DFT results

HfZrSi (space group Fmmm), partner: Zn(0001), face: (1 0 0) / r2SCAN+rVV10 / work of adhesion to Zn(0001) by r2SCAN+rVV10: 3.49 J/m² / wetting ratio with Zn(0001) by r2SCAN+rVV10: 2.93